Tl5Br4I [C2/m], (100) surface, 20.3 Å film; r2SCAN-L; IP: 5.4 eV
V<sub>2</sub>WNb<sub>3</sub>C<sub>6</sub> [Pm]; v2-sregTM; density of states N(E) averaged over approximately E<sub>F</sub> ± 0.4 eV: 0.447 states/eV per atom
Te<sub>2</sub>As<sub>2</sub>Se [R-3m], two-dimensional crystal, 1 layer; HSE03; EA: 3.9 eV
ZnLaPO [P4/nmm], (101) facet, 3.6 Å film; DFT-r2SCAN; IP: 4.1 eV
Au<sub>3</sub>PdLa<sub>2</sub>Ge<sub>4</sub> [P4mm], silver incorporated on the gold sublattice (Ag<sub>Au</sub>) (5-fold site), 1 in 12; BEEF-vdW (remark: doubtful: it includes the strain energy of another functional's geometry); energy of substitution: 0.6 eV
K3Na3Bi2 [P3m1], (11-20) surface, 14.1 Å film; DFT-r2SCAN; surface energy per unit area: 0.3 J m-2
CoPSe [Pbca], (001) facet, 5.5 Å film; DFT-r2SCAN; mean nearest-neighbor separation: 2.216 Å; film thickness t from the outermost nuclear positions: 3.820 Å; minimum atomic pair distance r<sub>min</sub>: 2.165 Å
CuPd<sub>5</sub>Mg<sub>4</sub> [P4/mmm], (110) facet, 8.9 Å film; HSE12; calculated band-gap energy: 0.0 eV